Calculated properties

[r²SCAN] TaNb3Co8 (P3m1): lattice constant a = 4.787 Å, lattice constant c = 7.886 Å